## non-crystalline InGaZnO4 formed by cooling at 3 kelvin per picosecond, Ga atom (bonded to 4 O at 1.82 to 1.88 Å) (the higher in coupling of 2 such), defect-free, quenched sample 8
LAK on r²SCAN geometries results
remark: such values missed their lab check; a learned potential made the glass
C_Q(⁷¹Ga): 17.1 MHz